First-principles data

Within BSE on r²SCAN, Be5LiNOF12 in No. 8 (element: N) is found to have a redshift of the first nitrogen K-edge peak from the conduction band onset by the Bethe-Salpeter equation of 10 eV and a N K-edge linear dichroism of 16.63 Mb.